Task: estimate the DFT (r2SCAN) result for O8 Si1 Sn3 in Immm, no. 71.
Answer: ε∞ (r2SCAN) 3.95

Q: What does r2SCAN, with independent particles give for Cu4 Sr3 in Cmcm, no. 63?
A: The film k at 193 nm is 1.06 and the optical constant n of the film at a wavelength of 193 nm is 0.82.

Q: What does r2SCAN+rVV10 give for Ba2 Cu1 Rh1 in P63/mmc, no. 194?
A: The density is 5.31 g/cm³, the energy above the lowest-energy combination of other phases is -28 meV per atom, the cohesive energy (E_coh) is 3.76 eV atom⁻¹ and the DOS at the Fermi level is 0.31 per eV per atom.

Q: What does DFT (r2SCAN) give for huntite-type YGa3(BO3)4?
A: The κph,a (300 K, r2SCAN BTE) is 4.62 W m-1 K-1, the κph(300 K) parallel to b from the Peierls–Boltzmann equation at the r²SCAN level is 4.62 W m-1 K-1, the lattice thermal conductivity κL in the c direction at 300 K from the phonon BTE with the r2SCAN functional is 6.07 W m-1 K-1, the MFP below which phonons contribute 50% of κ_lat at 300 K (r²SCAN, BTE) is 10.4 nm, the mean κ_lat at 300 K with no phonon–isotope scattering (r2SCAN phonon BTE) is 5.16 W m-1 K-1 and the 4ph scattering rate Γ_4ph normalised by the total rate for heat-carrying modes at 300 K (BTE with r2SCAN force constants) is 14.8 %.

Q: What does DFT (r2SCAN) give for PbCl2-type YbH2?
A: The κph,a (300 K, r2SCAN BTE) is 9.35 W m-1 K-1, the κph(300 K) parallel to b from the Peierls–Boltzmann equation at the r²SCAN level is 10.41 W m-1 K-1, the lattice thermal conductivity κL in the c direction at 300 K from the phonon BTE with the r2SCAN functional is 8.87 W m-1 K-1, the MFP below which phonons contribute 50% of κ_lat at 300 K (r²SCAN, BTE) is 32.4 nm, the mean κ_lat at 300 K with no phonon–isotope scattering (r2SCAN phonon BTE) is 9.94 W m-1 K-1 and the 4ph scattering rate Γ_4ph normalised by the total rate for heat-carrying modes at 300 K (BTE with r2SCAN force constants) is 10.0 %.

Task: estimate the r2SCAN, from the optical spectrum result for Ba1 Ga6 Pd4 in P-6m2, no. 187.
Answer: intraband plasma energy ħω_p 5.01 eV

Task: estimate the r2SCAN+rVV10 result for Ga4SnSb2Te in I-4.
Answer: density 5.51 g/cm³, energy above the lowest-energy combination of other phases 26 meV per atom and cohesive energy (E_coh) 3.14 eV atom⁻¹

Q: What does r2SCAN+U give for Cr5 O16 P4 in P-1, no. 2?
A: The bulk modulus B0 is 90 GPa.

Q: What does DFT (PBEsol) give for ScHf6N8 in Fm-3m?
A: The electron-phonon resistivity at 300 K is 14.2 μΩ cm.

Q: What does r2SCAN+rVV10 give for CaGa2Si2O8 in P-1?
A: The bulk modulus B0 is 82 GPa.

Q: What does r2SCAN, with HSE06's ε∞ give for α-BiFeO3?
A: The maximum piezoelectric voltage constant g33 is 133.7 mV m/N, the maximum electromechanical coupling coefficient k_t² is 37.3 %, the max. thickness-shear k² is 65.4 % and the largest ratio of the squared effective piezoelectric coefficient e31,f to the absolute permittivity is 65.5 GPa.

Task: estimate the DFT (r2SCAN) result for the (011) surface of Pb3GeO8 in Immm.
Answer: surface energy per unit area 0.88 J/m^2

Task: estimate the G0W0@r2SCAN result for In3 Te2 in R-3m, no. 166.
Answer: G0W0 band narrowing at the Fermi level (r2SCAN starting point) -2 %, G0W0 occupied bandwidth (r2SCAN starting point) 7.54 eV and G0W0 quasiparticle weight at the Fermi level (r2SCAN starting point) 0.693

Q: What does hybrid DFT (HSE06) give for double perovskite Sr2AlSbO6?
A: The formation enthalpy is -2.59 eV atom⁻¹.

Q: What does DFT (r2SCAN) give for K3 Mn1 O3 in P21/c, no. 14?
A: The frequency of the lowest-lying optical mode is 57 cm^-1.

Q: What does HSE06+D3 give for Bi2 S1 Se2 in R-3m, no. 166?
A: The magnetic moment per atom is 0.00 μB/atom.